{"formula": "CSe2", "sg": "Pa-3, no. 205", "case": "at a pressure of 1.5 GPa", "xc": "hybrid DFT (HSE06)", "calculated band gap [eV]": 2.87}
{"formula": "Ti3CrTe6", "sg": "R-3, no. 148", "xc": "PBEsol+DMFT", "calculated band gap [eV]": 0.00}
{"formula": "C38H52N2Se2", "sg": "P-1, no. 2", "xc": "rVV10", "calculated band gap [eV]": 1.55}
{"formula": "MgSn3C4N8", "sg": "R-3m, no. 166", "case": "lattice parameters set to MgZn3C4N8 values", "xc": "hybrid DFT (HSE06)", "remark": "doubtful", "calculated band gap [eV]": 0.24}
{"formula": "Y2Ag4In3", "sg": "P-3m1, no. 164", "xc": "HSE12", "calculated band gap [eV]": 0.00}
{"formula": "Mg4PbP2As2", "sg": "P4/mmm, no. 123", "xc": "DFT (PBEsol)", "calculated band gap [eV]": 0.00}
{"formula": "SrMgPd2Hg", "sg": "I-4m2", "case": "on the lattice of SrMgPd2Zn", "xc": "hybrid DFT (HSE06)", "calculated band gap [eV]": 0.00}
{"formula": "HfIr2Cu", "sg": "P4/mmm, no. 123", "xc": "DFT (PBEsol)", "calculated band gap [eV]": 0.00}
{"formula": "Pt3Rh2CuAl6", "sg": "Cmmm", "xc": "DFT (PBEsol)", "calculated band gap [eV]": 0.00}
{"formula": "Sr3MgFe2O9", "sg": "P-3m1, no. 164", "case": "(0001) biaxial strain, ε = -1.5%", "xc": "PBEsol+DMFT", "calculated band gap [eV]": 1.52}
{"formula": "VFe5S8", "sg": "Pm", "case": "-0.8% biaxial strain in the (001) plane", "xc": "DFT (r2SCAN)", "calculated band gap [eV]": 0.00}
{"formula": "NbMo3Se7Te", "sg": "P3m1, no. 156", "case": "(0001) biaxial strain, ε = +2%", "xc": "r²SCAN+rVV10", "calculated band gap [eV]": 0.00}
{"formula": "ferroelectric LiTaO3", "sg": "R3c, no. 161", "case": "+3.38% [0001]/[11-20] shear strain", "lab value": "unstrained LiTaO3 (R3c): band gap 4.8 eV", "xc": "SOGGA", "calculated band gap [eV]": 3.74}
{"formula": "PdCo2Sn4", "sg": "C2/m, no. 12", "case": "+1.6% biaxial (100) strain at constant perpendicular cell length", "xc": "HISS", "calculated band gap [eV]": 0.00}
{"formula": "SbGa3P2As2", "sg": "R3m, no. 160", "xc": "DFT (PBEsol)", "calculated band gap [eV]": 0.00}
{"formula": "PtLi8", "sg": "I4/mmm", "xc": "rSCAN", "calculated band gap [eV]": 0.00}